Crystal & Symmetry & System & Functional & Mean transverse normal strain [%] \\
\hline
CoNi$_{4}$Si$_{10}$ & No. 166 & +2% strain applied along the [0001] axis & DFT-PBEsol & -0.481 \\
Sc$_{2}$In$_{2}$AlN$_{5}$ & No. 107 & +0.8% strain applied along the [001] axis & DFT-PBE & -0.220 \\
NaYbS$_{2}$ & No. 166 & +1% strain applied along the [0001] axis & DFT-r2SCAN & -0.174 \\
VSn$_{2}$S$_{3}$Se$_{3}$ & No. 156 & -1.2% strain applied along the [1$\bar{1}$00] axis & PBE+D3(BJ) & 0.391 \\
413 MAX phase Ti$_{4}$AlN$_{3}$ & - & +1.5% strain applied along the [0001] axis & DFT-PBEsol & -0.284 \\
ReMo3S5Se3 & P3m1 & uniaxial [11-20] strain of +1.2% & r2SCAN+D3(BJ) & -0.272 \\
SbBN$_{2}$ & No. 164 & +3% strain applied along the [0001] axis & rev-vdW-DF2 & -0.025 \\
TiVI$_{6}$ & No. 162 & +1% strain applied along the [0001] axis & PBE+D3(BJ) & -0.143 \\